1. OH-terminated amorphous Ta2O5 (4.7 OH nm⁻²), MoCl5 adsorbed on a full inhibitor layer of ethanol (bound by EtOH + OH* → C2H5O* + H2O; 4.7 per nm²), less one molecule per cell,, lateral cell area 1.27 nm², under 10 Pa of gas: transition-state theory on HSE06-D3(BJ)//r²SCAN+rVV10 (remark: not checked against measurements; it binds more strongly between the inhibitors; one patch of a glass that a learned potential made; rates may be too high at low temperature; the slab has a lower form; with estimated vibrations) log₁₀ of the equilibrium fractional surface coverage of the undissociated molecule at 400 °C, reactions excluded -4.5